r²SCAN gives ScGe₂ (scandium digermanide) (Cmcm) a cell volume per atom of 18.4 Å3/atom.
an optimally tuned hybrid (PBE-based) predicts that SiSe (Cmc21) has a SR exact-exchange weight from optimal tuning of 33.8 % and a Wannier spread Ω of the orbital used for tuning of 2.26 Å².